The Ti_C defect in 3C-silicon carbide (charge state +2, Ti relaxed off-center, resembling an interstitial–vacancy pair) was studied in r2SCAN + T-matrix (remark: not checked against measurements; the defect's scattering is probably a little low; a weak resonance can come from the cell's size), where its phonon frequency at the scattering resonance equals 5.5 THz.
Within RPBE//rev-vdW-DF2, the reaction cyclo[BBB]* → BBB* on Rh(211) (remark: the saddle has no imaginary mode on a rigid slab; the barrier may be too low, as DFT didn't follow the whole path) is found to have a barrier height from the adsorbed reactant to the transition state of 0.07 eV.
The band of the O-H stretch of OH bonded to Al (2 modes per cell) on AlN(0001) with Al on-top site coverages θ(OH) = 0.75 and θ(H2O) = 0.25 (slab model with a cell area of 1.0 nm²) was studied in GGA-PBEsol (remark: not checked against measurements; the slab has an unscreened polarization field; rough, from few k-points), where its absolute IR intensity A per cell (E ∥ surface, both directions summed) equals 120 km/mol.
The etch step (*O)2SiCl2 + HF(g) → (*O)SiCl2F + *OH (HF breaking the Si-O back bond; once the site has reacted with 1 HCl) on α-cristobalite SiO2(101) with 4.9 single silanols per nm² (1.63 nm² cell) was studied in transition-state theory on rev-vdW-DF2//r2SCAN+rVV10 (remark: r2SCAN+rVV10 missed its lab check on barriers), where its log₁₀ of the barrier-crossing rate (s⁻¹ per free site) from the gas phase at 25 °C and 1 Torr equals -14.0, its log₁₀ of the barrier-crossing rate (s⁻¹ per free site) from the gas phase at 250 °C and 1 Torr equals -7.1, its log₁₀ of the barrier-crossing rate (s⁻¹ per free site) from the gas phase at 600 °C and 1 Torr equals -3.3, its log10(k/s⁻¹) for barrier crossing from the adsorbed state at 25 °C equals -13.3, its log10(k/s⁻¹) for barrier crossing from the adsorbed state at 250 °C equals -2.4 and its log10(k/s⁻¹) for barrier crossing from the adsorbed state at 600 °C equals 3.3.
an isolated slab with 8 metal-atom layers built from bulk P21/c HfO2 in the (110) orientation (bare surfaces) was studied in r2SCAN+rVV10 (remark: not checked against measurements), where its mean d(M–O_2c) at the surface equals 1.98 angstrom, its avg. Bader charge of surface O (CN = 2) equals -1.25 e, its mean d(M–O_3c) at the surface equals 2.10 angstrom and its avg. Bader charge of surface O (CN = 3) equals -1.31 e.
A Ga atom (bonded to 4 O; 3.17 Å from the defect) at interstitial H (charge +1; as a hydroxyl; nearest metals Ga at 2.4 Å, Zn at 2.4 Å, Ga at 2.6 Å, Ga at 3.1 Å and Ga at 3.2 Å) in a-GaZnO (Ga:Zn = 5:1) was studied in r²SCAN (remark: such values missed their lab check; a learned potential made the glass), where its C_Q(⁷¹Ga) equals -23.2 MHz and its ηQ equals 0.86.
Within transition-state theory on rev-vdW-DF2//r2SCAN+rVV10, the reaction PH3 → PH2* + H* on clean germanium (100) surface with p(2×2) ordering of buckled dimers (1.28 nm² supercell, gas pressure 10 Pa) (remark: this method missed its lab check on sticking probabilities; a by-product's leaving isn't counted; a lower path may exist; the product can fall back, so it assumes a further step that takes 1 s) is found to have a log10 of the site-normalised net rate (s⁻¹) at 150 °C, parallel reactions not considered of 0.7, a log10 of the site-normalised net rate (s⁻¹) at 250 °C, parallel reactions not considered of -1.6, a log10 of the site-normalised net rate (s⁻¹) at 350 °C, parallel reactions not considered of -3.1 and a log10 of the site-normalised net rate (s⁻¹) at 450 °C, parallel reactions not considered of -4.2.
The reaction O-H* + Ru(EtCp)2 → O-Ru(EtCp)* + EtCpH (Ru(EtCp)2 = bis(ethylcyclopentadienyl)ruthenium) at a full inhibitor layer of trimethoxy(propyl)silane (bound by Si(nPr)(OMe)3 + H* → SiC5H13O2* + CH4O; 2.3 per nm²) on hydroxylated monoclinic ZrO2(-111), with 4.5 bridging OH per nm² (1.33 nm² cell) was studied in ωB97M-V//r2SCAN+rVV10 (remark: not checked against measurements; from a constrained structure, not a true saddle), where its ΔETS (vs. separated reactants) equals 3.89 eV, its transition-state energy relative to the adsorbed state equals 4.67 eV and its shift of the transition-state energy by the inhibitor, inhibited less uninhibited surface, each at its best site equals 2.88 eV.
Within rev-vdW-DF2, Si-terminated MnP-type RhSi(011) with an adlayer of PF3 (axes b < a < c) (periodic surface cell of 1.58 square nanometres) (remark: not checked against measurements) is found to have an integral adsorption energy per adsorbate at 4.4 nm⁻² (negative if bound) of -1.05 eV and an integral adsorption energy per adsorbate at 5.1 nm⁻² (negative if bound) of -1.01 eV.
Within r2SCAN+rVV10, the reaction Ru(tmm)(CO)3 → Ru(tmm)(CO)2* + CO* (Ru(tmm)(CO)3 = tricarbonyl(trimethylenemethane)ruthenium) at a full inhibitor layer of 1-octanethiol (bound by OctSH → C8H17S* + ½ H2; 6.1 per nm²), less one molecule per cell, on Cu(111) (clean surface) (1.48 nm² periodic slab model) (remark: an unconfirmed saddle; the inhibitors move aside, over an unknown barrier) is found to have a Bader net atomic charge of the reacting Ru at the saddle point of 0.68 e and a Bader net atomic charge of the reacting C at the saddle point of 0.75 e.
one chlorine atom introduced into the amorphous Ti37Al27C36 structure (in one cell, at the most stable site, with nearby atoms Al 2.34, Ti 2.58, Al 2.62, Al 2.69 Å away) was studied in r²SCAN (remark: a most stable site has a host atom moved to another place, and a lower one may have been missed; a learned potential made the glass), where its approximate V̄_Cl per atom equals 14.7 Å3 and its displacement of the most displaced host atom (C) equals 2.65 angstrom.
the reaction Al(dmap)* → Al* + dmap* on Al/Ni-terminated NiAl(110) (dmap: 1-dimethylamino-2-propoxide) was studied in RPBE//rev-vdW-DF2 (remark: this method puts whole depositions too far uphill), where its reaction energy for separately adsorbed reactants and products equals 1.87 eV.
Within r2SCAN with semicore states, an O atom (bonded to 3 In and 1 Ga at 1.94 to 2.24 Å) in amorphous In-Ga-Zn oxide (In:Ga:Zn = 3:2:1) (defect-free, quenched sample 2) (remark: such values missed their lab check; a learned potential made the glass) is found to have a ¹⁷O quadrupole coupling constant (C_Q) of 2.25 MHz.
Within RPBE//rev-vdW-DF2, surface decomposition of SiF3* to SiF2* + F* on the Si termination of NiSi2(111) (remark: not checked against measurements) is found to have a reaction energy for separately adsorbed reactants and products of 0.35 eV.
The O_i defect in B3 aluminum antimonide (defect charge -2, carrier-phonon scattering not included) was studied in HSE06 (partly with r2SCAN force constants) + T-matrix and Boltzmann transport (remark: the same calculation in r2SCAN missed its lab check on dopants that give free carriers; the defect's scattering is probably a little low), where its lattice thermal conductivity (LTC) with 1 × 10^17 defects/cm^3 at T = 300 K equals 68.1 W/m·K, its lattice component of the thermal conductivity at 300 K with 1 × 10¹⁸ defects per cm³ equals 64.4 W/m·K, its κL at 300 K with 1 × 10¹⁹ defects/cm³ equals 46.0 W/m·K, its phonon thermal conductivity at 300 K and a defect density of 1 × 10²⁰ cm⁻³ equals 19.7 W/m·K and its phonon thermal conductivity at 300 K and a defect density of 1 × 10²¹ cm⁻³ equals 7.12 W/m·K.
Within DD-r2SCAN, the Ir_Al defect in α-aluminium oxide (total spin moment of 1 μB in the -3 charge state and 0 μB in the -4 charge state) (remark: one charge is never the lowest (negative U); an unsure charge correction; one vibration describes it poorly; such values missed their lab check) is found to have a Huang–Rhys factor for lattice relaxation after the charge-state change -4 → -3, evaluated in charge state -3 of 57, an effective harmonic phonon energy of the q = -3 potential energy curve in the -3/-4 configuration coordinate diagram of 32 meV, a Huang–Rhys factor for lattice relaxation after the charge-state change -3 → -4, evaluated in charge state -4 of 39, an effective harmonic phonon energy of the q = -4 potential energy curve in the -3/-4 configuration coordinate diagram of 43 meV and a luminescence band width at 0 K for capture of a hole by the defect with charge -4 of 0.53 eV.
Within B2GP-PLYP-D3(BJ)//ωB97X-D3(BJ), the gas-phase dissociative ionization e⁻ + nPrSH → C2H5 + CH2SH⁺ + 2 e⁻ (parent molecule: 1-propanethiol) (remark: not checked against measurements) is found to have a minimum energy thermochemically required for the reaction at 0 K of 10.92 eV.
one N atom replacing one O atom in a-InGaZnO4 (O site with bonds to Ga (1.85, 1.86 Å) and Zn (2.11 Å) before defect formation, εF at the CBM, μ = ½E(N2) and ½E(O2)) was studied in HISS (remark: a learned potential made the glass; not checked against measurements, and a related check on crystals missed; one site in one model), where its formation energy in charge state -1 equals 3.42 eV.
the 54° (-10 -3 -1)/(9 4 -3) asymmetric grain boundary in θ-CuAl2 was studied in GGA-PBEsol (remark: not checked against measurements), where its EGB equals 0.59 J m-2.
Within r²SCAN, an O atom (bonded to 3 In; 2.94 Å from the defect) at interstitial H (charge +1; as a hydroxyl; nearest metals In at 2.6 Å, In at 2.6 Å, In at 3.0 Å, Ga at 3.2 Å and In at 3.8 Å) in amorphous In-Ga-Zn-O (In:Ga:Zn = 3:1:1) (remark: not checked against measurements; a learned potential made the glass; without the cell's charged background, about 0.2 eV higher per unit of positive charge; with the core hole its sign may differ) is found to have an O 1s BE shift (initial state only) vs. mean O BE of the defect-free film of -0.38 eV and an initial-state chemical shift of the O 1s XPS binding energy from the same atom's defect-free value of 0.06 eV.
the pre-reaction complex of the gas-phase ligand exchange ZrCl4 + SiH(CH3)3 → ZrHCl3 + SiCl(CH3)3 (spin multiplicity 1) was studied in ωB97X-D3(BJ), where its Si–Cl separation for the bond created by the reaction equals 3.66 angstrom and its Mayer bond order (MBO) of the Si–Cl bond created during the reaction equals 0.00.
Within ωB97M-V//ωB97X-D3(BJ), the removal of one bromine atom from an isolated MoClBr3 molecule to leave MoClBr2 (remark: not checked against measurements) is found to have a bond dissociation energy at 0 K of 2.64 eV.
Within B2GP-PLYP-D3(BJ)//ωB97X-D3(BJ), the gas-phase dissociative electron attachment e⁻ + SiH2(OSiMe3) → SiH(OSiMe3)⁻ + H (remark: not checked against measurements) is found to have a minimum energy thermochemically required for the reaction at 0 K of 1.95 eV.
the gas-phase dissociative ionization e⁻ + W(CO)3 → W(CO)2 + CO⁺ + 2 e⁻ was studied in ωB97M-V//ωB97X-D3(BJ) (remark: not checked against measurements), where its minimum energy thermochemically required for the reaction at 0 K equals 16.81 eV.